* InF3 (R-3c): AFQMC on cohesion (against r2SCAN) AFQMC correction to the cohesive energy -0.03 eV atom⁻¹